First-principles data

* LaYRu (P-62m, #189): r²SCAN ρλ along the worst axis 30.2 ×10⁻¹⁶ Ω m²
* Pb2LaF11 (Ibam, #72): r²SCAN calculated direct gap E_g^dir 2.85 eV, bandgap calculated with spin–orbit coupling (SOC) 2.83 eV
* La2ScCo9 (R-3m): r²SCAN partial DOS of La 5d states at E_F per eV and La atom 0.43, partial DOS of La 4f states at E_F per eV and La atom 0.085, partial DOS of Sc 3d states at E_F per eV and Sc atom 0.41, partial DOS of Co 3d states at E_F per eV and Co atom 0.78
* Y4IrZn3 (P4/mmm, #123): r²SCAN distance between the nearest yttrium and iridium atoms 2.98 angstrom, distance between the nearest yttrium and zinc atoms 3.05 angstrom